First-principles data

compound	space group	case	theory	remark	lowest stable charge [e]
ordered In0.5Al0.5P	P-4m2	substitutional Rh on the Al site (Rh_Al)	HSE06	-	-2
stibnite (Sb2S3)	-	Pd interstitial (Pd_i)	HSE06	a lower state may be missing; a further charge may be stable; this method missed its lab check	-2
LiNbO3-type LiTaO3	-	Fe interstitial (Fe_i)	r2SCAN with HSE06 band edges	a lower state may be missing; a charge may not be stable	-2
tetragonal PbTiO3	P4mm	interstitial Mo	r2SCAN with HSE06 band edges	a lower state may be missing; a further charge may be stable	0.00
luzonite Ga0.75Al0.25As	-	B interstitial (B_i), ordered alloy	DD-RSH-CAM	a lower state may be missing; a further charge may be stable; this method missed its lab check	-1
inverse spinel Zn2SnO4	P4_122	substitutional Ba on the Zn site (Ba_Zn), Wyckoff 4c, CN = 4 (O), d_avg = 1.99 Å	HSE06	-	0.00
YAG (Y3Al5O12)	Ia-3d	substitutional Nb on the Al site (Nb_Al), 16a site, CN = 6 (O), d_avg = 1.92 Å	r2SCAN with HSE06 band edges	a charge may not be stable; the carriers may be the host's own	-2
Al7BN8	Cm	substitutional Au on the Al site (Au_Al), chemically ordered alloy, 4b site, 4 N neighbors, mean bond length 1.90 Å	HSE06	-	-2